First-principles data

Calculations on a Mg–S defect pair (Mg_{Si}–S_{O}) in alpha-quartz SiO2 (P3221) (charge +2, atom: Mg with 4 O at 1.88 to 2.10 Å and 1 Si at 2.62 Å, part of the defect) with r²SCAN yield a Bader charge of Mg (ground state) of 1.70 e.
Calculations on non-polar orthorhombic (Pbcn) HfO2 with Al on 6.25% of the cation sites and compensating vacancies on 1.56% of the O sites, with the dopants filling adjacent cation planes in turn, normal to the polar phase's c axis (no external stress, supercell composition Hf30Al2O63) with HSE06 on r²SCAN+rVV10 geometries (remark: not checked against measurements) yield an energy relative to the polar Pca21 phase of -7.4 meV per formula unit.
Calculations on the gas-phase dissociative electron attachment e⁻ + RhHCl2 → RhHCl + Cl⁻ with r²SCAN-D4//ωB97X-D3(BJ) (remark: not checked against measurements; a ground state's spin is unsure) yield a thermochemical threshold energy at 0 K of -0.20 eV.
Calculations on the gas-phase ion-pair formation e⁻ + RuMeCl2 → RuCl2⁻ + CH3⁺ + e⁻ with PBE0-D3(BJ)//ωB97X-D3(BJ) (remark: not checked against measurements) yield a thermochemical threshold energy at 0 K of 9.42 eV.
With r²SCAN+rVV10//rev-vdW-DF2, we obtain for the reaction 5 Zn(C2H5)2(g) + MoF5(g) → Mo(s) + 5 Zn(C2H5)F(g) + 5 C2H4(g) + 5/2 H2(g) (remark: this method missed its lab check, putting depositions too far uphill) an electronic reaction energy of 3.33 eV, a reaction free energy with each gas at 1 bar (200 °C) of -1.48 eV, a reaction free energy with each gas at 1 bar (300 °C) of -2.34 eV and a reaction free energy with each gas at 1 bar (400 °C) of -3.18 eV.
Calculations on an isolated pair of neutral Sr and Mo atoms (lowest electronic state found, head-on collision, by centre-of-mass energy) with scalar-relativistic r²SCAN (remark: not checked against measurements) yield a distance of closest approach (at 1000 eV) of 0.651 Å and a distance of closest approach (at 3000 eV) of 0.4656 Å.
Calculations on the gas-phase reaction Zr(NMe2)3(OEt) → Zr(NMe2)2(OEt) + NMe2 with PBE0-D3(BJ) (remark: not checked against measurements) yield a bond dissociation enthalpy at 298 K of 349.0 kJ/mol and a reaction entropy at 298 K and 1 bar of 180 J/(mol K).
Calculations on the gas-phase dissociation MoCl(OEt) → MoCl + OEt with r²SCAN-D4//ωB97X-D3(BJ) (remark: not checked against measurements; a structure keeps a stray imaginary mode) yield a bond dissociation energy at 0 K of 3.46 eV.